First-principles data

Formula  Functional  Remark  Distance to the nearest Mo atom (at the easiest hop's saddle) [Å]  Height above the clean surface's outermost atom (at the easiest hop's saddle) [Å]  Bader charge (at the easiest hop's saddle) [e]  Magnitude of its Hirshfeld spin moment (at the easiest hop's saddle) [μB]
single ruthenium adatom on Mo(110) whose surface layer is a quarter Mg  r2SCAN+rVV10  the added element's arrangement is assumed  2.16  1.31  -0.80  0.00